Computed values

* InGaZnO4 quenched into the amorphous state at 3 K ps⁻¹, In atom (neighbours O at 2.09, 2.14, 2.15, 2.18 and 2.31 Å; nearest metal Ga at 3.06 Å; 2.05 Å from the defect) at an O vacancy (charge +1; the missing O was bonded to 2 In and 1 Zn; nearest metals In at 2.0 Å, In at 2.1 Å, Zn at 2.1 Å, Ga at 2.9 Å and Zn at 3.4 Å): r²SCAN (remark: a learned potential made the glass; this form is never the stable one in HSE06) integrated s spin density within the atom's PAW sphere 0.031 electrons, p component of the local spin magnetization in the PAW sphere 0.022 electrons, local d spin magnetization in the PAW sphere 0.008 electrons